With PBEsol, we obtain for the Cu3 Pt1(111) surface (space group Pm-3m) (4.3 Å film) (remark: doubtful) a DOS near EF (about ±0.2 eV) of 0.480 states/eV per atom.
With r²SCAN, we obtain for the B4 V3(100) surface (space group Immm) (5.9 Å film) a DOS near EF (about ±0.2 eV) of 0.467 states/eV per atom.
Calculations on the fluorite-type CoSi2(111) surface (9.3 Å film) with LDA yield a DOS near EF (about ±0.2 eV) of 0.676 states/eV per atom.
Calculations on the face-centered cubic Sn(111) surface (13.9 Å film) with PBEsol yield a DOS near EF (about ±0.2 eV) of 0.516 states/eV per atom.
Calculations on Al4 Cu1 Pt1 (space group R-3m) with r²SCAN yield a DOS near EF (about ±0.2 eV) of 0.331 states/eV per atom.
With PBE, we obtain for WGeSi (space group I4mm) a DOS near EF (about ±0.2 eV) of 0.161 states/eV per atom and a mean Fermi speed of 4.922 10⁵ m/s.
With PBEsol, we obtain for the Fe1 Mn1 Ni1(11-20) surface (space group P3m1) (3.6 Å film) (remark: doubtful) a DOS near EF (about ±0.2 eV) of 1.831 states/eV per atom.
Calculations on a (001)-oriented film of Ni1 Si1 (about 14 Å thick) with PBE+rVV10L yield a DOS near EF (about ±0.2 eV) of 0.399 states/eV per atom.
Calculations on the Mo2 Nb1 W1(010) surface (space group Cmmm) (9.0 Å film) with PBE yield a DOS near EF (about ±0.2 eV) of 0.756 states/eV per atom.
Calculations on face-centered cubic Zr with WC yield a DOS near EF (about ±0.2 eV) of 1.531 states/eV per atom and a mean Fermi speed of 4.763 10⁵ m/s.
With optB86b-vdW, we obtain for the (001) surface of Zn2C (space group P42/mnm) (6.6 Å film) a DOS near EF (about ±0.2 eV) of 0.214 states/eV per atom.
With PBEsol, we obtain for the (001) surface of NbGe2 (space group I4/mmm) (8.5 Å film) a DOS near EF (about ±0.2 eV) of 0.384 states/eV per atom.
With PBEsol, we obtain for the ordered Hf0.5Ti0.5Si(100) surface (space group Pmn2_1) (7.4 Å film) a DOS near EF (about ±0.2 eV) of 0.598 states/eV per atom.
Calculations on Ag1 Cu2 Sn2 (space group C2/m) with PBE yield a DOS near EF (about ±0.2 eV) of 0.334 states/eV per atom.
Calculations on a (10-10)-oriented film of Mn1 Sb1 (about 10 Å thick, with Bi for the outermost Sb) with PBEsol yield a DOS near EF (about ±0.2 eV) of 0.676 states/eV per atom, a spin polarization ratio near the Fermi energy of 4.06 % and a highest spin moment of any atom of 3.128 μ_B.
Calculations on the Cs1 Ta1 Te3(10-10) surface (space group P6_3/mmc) (13.8 Å film) with r²SCAN yield a DOS near EF (about ±0.2 eV) of 0.340 states/eV per atom.
Calculations on the Ag1 In1 Ni1(100) surface (space group I4mm) (7.9 Å film) with r²SCAN yield a DOS near EF (about ±0.2 eV) of 0.555 states/eV per atom.
Calculations on N3 Nb1 Ti2 (space group I4/mmm) with LDA yield a DOS near EF (about ±0.2 eV) of 0.418 states/eV per atom.
Calculations on the Al4 Cu1(010) surface (space group Immm) (7.7 Å film) with rSCAN (remark: doubtful) yield a DOS near EF (about ±0.2 eV) of 0.370 states/eV per atom.
Calculations on a (100)-oriented film of Ge1 Ni1 (about 8 Å thick) with r²SCAN yield a DOS near EF (about ±0.2 eV) of 0.547 states/eV per atom.
Calculations on a (100)-oriented film of Co2 Ir1 Ni1 (about 10 Å thick ({100} on the underlying tetragonal axes), with Pt for the outermost Co) with PBEsol yield a DOS near EF (about ±0.2 eV) of 1.390 states/eV per atom, a spin polarization ratio near the Fermi energy of -32.43 % and a highest spin moment of any atom of 1.838 μ_B.
With revPBE+SOC, we obtain for the (001) surface of Ta (space group Im-3m) (6.6 Å film) a DOS near EF (about ±0.2 eV) of 1.401 states/eV per atom.
Calculations on the (010) surface of Nb2Se3 (space group P21/m) (3.4 Å film) with PBEsol yield a DOS near EF (about ±0.2 eV) of 1.073 states/eV per atom.
With PBE, we obtain for the (001) surface of W2Mo (space group Fmmm) (20.2 Å film) a DOS near EF (about ±0.2 eV) of 0.621 states/eV per atom.